Si₂ON₂ (space group Cmc2₁, No. 36), substitutional bismuth impurity at the silicon site by HSE06 -> dNN(Bi–O) at q = +1 1.96 Å, Bi displacement from the ideal lattice site, charge state +1 0.16 Å, dNN(Bi–O) at q = 0 2.10 Å, Bi displacement from the ideal lattice site, charge state 0 0.41 Å, dNN(Bi–N) at q = -1 2.15 Å, Bi displacement from the ideal lattice site, charge state -1 0.63 Å
bare RuAl(110), C atom (bonded to 2 H and 2 C) of intact adsorbed EtCOOH, coverage 1.00 per nm² by r2SCAN ΔSCF on r2SCAN+rVV10 geometries (remark: not checked against measurements) -> core-level C 1s binding-energy shift (relative to C bonded to 2 H and 2 C in gaseous EtCOOH, after adding the adsorbate-free surface's work function) -1.60 eV, initial-state part of the C 1s shift (relative to C bonded to 2 H and 2 C in gaseous EtCOOH, after adding the adsorbate-free surface's work function) 0.58 eV, final-state (screening) part of the C 1s shift (relative to C bonded to 2 H and 2 C in gaseous EtCOOH, after adding the adsorbate-free surface's work function) -2.18 eV
gaseous Sn(dmamp)2, name: bis(1-dimethylamino-2-methyl-2-propoxo)tin by ωB97M-V without VV10//ωB97X-D3(BJ) -> permanent electric dipole moment 0.84 D
an adatom of H on free-standing monolayer 1T-SnS2 by rev-vdW-DF2 (remark: not checked against measurements) -> defect formation energy in the neutral charge state, with the chemical potential set by H₂ gas 0.63 eV
V_O near the a-HfO₂/a-In₃GaZn₂O₈ interface, 3.4 Å deep in the a-HfO₂ layer measured from interface 1, bonded to 3 Hf by TASK (remark: one site in one model; one charge is only metastable; the defect moves or rebonds away from this site; not converged with the cell's size; a lower structure may be missing; the same calculation in HSE06 missed its lab check) -> ε(+2/+1) − E_VBM, a-In₃GaZn₂O₈ 3.15 eV, ε(+2/0) − E_VBM, a-In₃GaZn₂O₈ 2.94 eV
polar orthorhombic (Pca21) HfO2 with Gd on 3.12% of the cation sites and F on 1.56% of the anion sites, stress-free, one quasi-random Hf31GdO63F cell, single domain, axis 1 the long one and 3 along the polarization as counted from fluorite by r2SCAN+rVV10 (remark: not checked against measurements) -> second-order elastic constant C44 97 GPa, second-order elastic constant C55 96 GPa, second-order elastic constant C66 137 GPa
the reaction Mo((CH3)3CN)(N(CH3)2)* → Mo((CH3)3CN)* + N(CH3)2* on Si-terminated hexagonal MoSi2(10-11) by RPBE//rev-vdW-DF2 (remark: the surface itself rearranges; no saddle, and the path may rise further; the top lies below the separated reactants or products) -> activation energy along the proposed path, from the adsorbed reactant -0.21 eV
polar orthorhombic (Pca21) ZrO2 with In on 12.5% of the cation sites and Ta on 12.5% of the cation sites, stress-free, one quasi-random Zr24In4Ta4O64 cell, single domain, axis 1 the long one and 3 along the polarization as counted from fluorite by PBEsol (remark: not checked against measurements) -> 33 component of the piezoelectric strain tensor d -2.7 pm/V, 31 component of the piezoelectric strain tensor d -6.0 pm/V, 32 component of the piezoelectric strain tensor d -2.0 pm/V, 15 component of the piezoelectric strain tensor d -4.6 pm/V, 24 component of the piezoelectric strain tensor d 9.1 pm/V, d33,f of a substrate-clamped film along the c axis -5.01 pm/V
amorphous In-Ga-Zn-O (In:Ga:Zn = 1:2:1), O atom (neighbours Ga at 1.86 Å (which has 4 O), Ga at 1.94 Å (5 O), Zn at 1.96 Å (4 O); 3.16 Å from the defect) at an O vacancy (charge +1; the missing O was bonded to 3 Ga; nearest metals Ga at 1.7 Å, Ga at 1.9 Å, Ga at 2.6 Å, Ga at 3.4 Å and Zn at 3.4 Å) by LAK on r2SCAN geometries (remark: a learned potential made the glass; this form is never the stable one in HSE06) -> s-orbital spin population in the atom's PAW sphere 0.004 electrons, p-orbital spin population in the atom's PAW sphere 0.061 electrons
the gas-phase reaction Si(NMe2)(OMe)3 → SiH(OMe)3 + MeN=CH2 by transition-state theory on ωB97M-V//PBE0-D3(BJ) (remark: not checked against measurements; a structure keeps a stray imaginary mode) -> log10(k∞/s⁻¹) at 200 °C -24.1, log10(k∞/s⁻¹) at 300 °C -17.7, log10(k∞/s⁻¹) at 400 °C -13.1
monoclinic HfO₂ (space group P2₁/c, No. 14), substitutional ruthenium impurity at the hafnium site, charge 0, spin 1, about C1 symmetry, nucleus: O with 3 Hf at 2.08 to 2.14 Å, 2.68 Å from the atom with the most spin by DD-PBE0 on HSE06 geometries -> ¹⁷O Fermi contact term -10.1 MHz, b(¹⁷O) in A∥ = a + 2b -3.88 MHz, ¹⁷O quadrupole coupling constant 1.40 MHz, Voronoi spin population of the atom 0.046 electrons
BaIr₂B₂ (space group I4/mmm, No. 139), r2SCAN-relaxed structure by r2SCAN + spin-orbit coupling + Boltzmann transport with a constant mean free path (remark: the same calculation in r2SCAN missed its lab check) -> ordinary Hall coefficient for B ∥ a and ωcτ ≪ 1 at 295 K (RH < 0 for electrons) -9.01 ×10⁻¹⁰ m³/C, low-field ordinary Hall coefficient RH at 295 K for B ∥ c 13.6 ×10⁻¹⁰ m³/C, direction-averaged initial slope dρ_H/dB of the ordinary Hall resistivity at 295 K (negative if electron-like) -1.49 ×10⁻¹⁰ m³/C
bare Rh(111), C atom (in C2CoNO3; bonded to O and Co, and to Rh of the surface; one of 2 alike) of reacted Co(CO)3(NO) (split into C2CoNO3 (on Rh) and CO (on Rh)), coverage 1.01 per nm² by r2SCAN ΔSCF on r2SCAN+rVV10 geometries (remark: not checked against measurements; other products may be lower) -> C 1s BE shift (adsorbate-free surface WF added, ref. C bound to O and Co in Co(CO)₃(NO) gas) -3.17 eV, initial-state part of the C 1s shift (relative to C bonded to O and Co in gaseous Co(CO)3(NO), after adding the adsorbate-free surface's work function) -0.11 eV, final-state (screening) part of the C 1s shift (relative to C bonded to O and Co in gaseous Co(CO)3(NO), after adding the adsorbate-free surface's work function) -3.06 eV
a-InGaZnO₄ obtained at a quenching rate of 3 K ps⁻¹, O atom (neighbours Ga at 1.86 Å (which has 4 O), Zn at 2.00 Å (5 O), Zn at 2.09 Å (4 O), In at 2.11 Å (5 O); 3.54 Å from the defect) at interstitial H (charge -1; as H on metal; nearest metals Zn at 1.8 Å, In at 1.9 Å, Zn at 2.5 Å, In at 3.4 Å and Zn at 3.5 Å) by HSE06 ΔSCF on r2SCAN geometries (remark: not checked against measurements; a learned potential made the glass; usually not the lowest form at this charge; includes a lasting rearrangement of the glass; without the cell's charged background, about 0.2 eV higher per unit of positive charge) -> ΔBE(O 1s) relative to the O mean in the defect-free film 0.77 eV
gas-phase reaction Mo(OiPr)6 → Mo(OiPr)5 + OiPr by a collision-limit estimate on PBE0-D3(BJ) (remark: not checked against measurements) -> maximum possible log10 k∞ at 200 °C, k∞ in s⁻¹ -1.1, maximum possible log10 k∞ at 300 °C, k∞ in s⁻¹ 2.8, maximum possible log10 k∞ at 400 °C, k∞ in s⁻¹ 5.5
the gas-phase dissociation SbBr2(NH2)⁺ → SbBr2 + NH2⁺ by ωB97M-V//ωB97X-D3(BJ) (remark: not checked against measurements) -> ΔE_diss(0 K) 4.67 eV
the reaction cyclo[C(CH3)CH2CH2CH2CH]* → cyclo[C(CH3)CH2CH2CHCH]* + H* on Si-terminated PtSi(011) (axes b < a < c) by harmonic transition-state theory on r2SCAN+rVV10//rev-vdW-DF2 (remark: the same calculation in rev-vdW-DF2 missed its lab check on barriers; the saddle is mainly another motion than the bond's breaking) -> log10 of the forward rate coefficient in s⁻¹ at 200 °C 0.3, log10 of the forward rate coefficient in s⁻¹ at 300 °C 2.7, log10 of the forward rate coefficient in s⁻¹ at 400 °C 4.4, log10 of the site-normalized backward rate constant in s⁻¹ at unit coverages, 300 °C 0.0, log10 of the fraction of gas-phase collisions with the surface that lead to reaction at 300 °C 0.0
amorphous silicon nitride with 20 at.% incorporated H (SiN:H, simulated as Si₄₄N₆₂H₂₆), reaction Si-N + H2O → Si-OH + H-N of one molecule with one Si-N bond, one typical bond, r = 1.76 Å, θ(Si–N–Si) = 120°/122° to it, nearest neighbors of attacked Si: 4 N, of leaving N: 3 Si by r2SCAN on r2SCAN+rVV10 geometries (remark: not checked against measurements; the glass is a bond-switching model) -> ΔE(free molecule + empty glass → pre-reaction complex) -0.14 eV
clean TiN(100) slab, Si atom (in ClH2Si; bonded to 2 H and Cl, and to Ti of the surface) of reacted SiH2Cl2 (split into ClH2Si (on Ti) and Cl (on Ti)), adsorbed at a surface density of 0.86 × 10¹⁴ per cm² by r2SCAN+rVV10 (remark: other products may be lower) -> bond distance R(Si–H) 1.50 Å, bond distance R(Si–Cl) 2.25 Å, r(Si_ads–Ti_surf) 2.63 Å, height h above the top non-H atom of the adsorbate-free slab 2.5 Å
bare Ru(0001), inhibitor layer of pentanenitrile (bound by BuCN → C5H8N* + ½ H2), 1.57 nm² cell, 0.6 molecules per nm² by r2SCAN+rVV10 -> mean C-Ru bond length to the surface 2.20 Å, mean N-Ru bond length to the surface 2.08 Å, mean fragment charge (Bader) for the largest adsorbed piece of a molecule -1.05 e, change in cell dipole moment relative to the uninhibited surface, positive with the positive end outward 0.53 e Å
Al₃Sc (space group Pm3̄m, No. 221), magnesium diffusing by the vacancy mechanism, Al-site substitutional–vacancy pair, vacancy also on the Al site by r2SCAN (remark: not checked against measurements) -> solute–vacancy binding energy (positive = attractive) -0.05 eV
gaseous InH3(NH3), name: amminetrihydridoindium by PBE0-D3(BJ)//ωB97X-D3(BJ) (remark: not checked against measurements) -> ionization energy without geometry relaxation 9.44 eV, IP_ad (cation is a complex of weakly interacting fragments) 7.75 eV, AEA (anion consists of loosely bound fragments) 0.08 eV, VDE of the anionic complex of weakly interacting fragments 1.42 eV
amorphous In-Ga-Zn oxide (In:Ga:Zn = 1:3:6), In atom (neighbours O at 2.09, 2.19, 2.21, 2.26, 2.32 and 2.34 Å; nearest metal Zn at 3.00 Å; 5.55 Å from the defect) at an O vacancy (charge +1; the missing O was bonded to 1 In, 1 Ga and 1 Zn; nearest metals In at 2.1 Å, Ga at 2.2 Å, Zn at 2.4 Å, Zn at 3.2 Å and Ga at 3.2 Å) by HSE06 on r2SCAN geometries (remark: a learned potential made the glass; it may ionize in a larger cell; this form is never the stable one in HSE06) -> s-orbital spin population in the atom's PAW sphere 0.007 electrons, p-orbital spin population in the atom's PAW sphere 0.004 electrons, d-orbital spin population in the atom's PAW sphere 0.001 electrons
indium zinc oxide (amorphous, 5 In per 1 Zn), O atom (bonded to 3 In and 1 Zn; 3.60 Å from the defect) at interstitial H (charge +1; as a hydroxyl; nearest metals Zn at 2.6 Å, In at 2.7 Å, Zn at 2.8 Å, In at 2.9 Å and In at 3.2 Å) by r2SCAN (remark: such values missed their lab check; a learned potential made the glass) -> ¹⁷O quadrupole coupling constant (C_Q) 3.35 MHz, asymmetry ηQ of the quadrupole coupling tensor 0.57